Computed values

[r2SCAN+rVV10] orthorhombic C₂H₆Br₅SeTa (Cmc2₁) (remark: doubtful): electron effective mass m* = 3.59 m_e
[HSE06] orthorhombic Sr₃SnTe₄ (Pmm2), -1% uniaxial strain along [001]: cell volume per atom = 36.4 Å3/atom
[DD-RSH-CAM] rhombohedral RbLi₂SbCl₆ (R3̄): calculated bandgap energy = 5.54 eV
[MACE-MPA-0 (machine-learned potential)] BaGe7P12 (R-3): minimum optical phonon frequency ω_min at the Γ point (imaginary modes negative) = 53.06 cm⁻¹